Calculated properties

α-cristobalite SiO2(101) surface with 4.9 single silanol groups per nm², band of the C-C stretch of CH3 bonded to C (mixed with the symmetric N-C stretch of CH2 bonded to C and N; rock of CH3 bonded to C; the 2nd highest in wavenumber of 3 such; one mode per cell) at the reacting site after the step O-H* + SiMe3(NEt2) → O-SiMe2(NEt2)* + CH4, supercell cross-section 1.6 nm²; DFT (PBEsol) (remark: the product may have lower forms); average length of the stretching bonds: 1.518 Å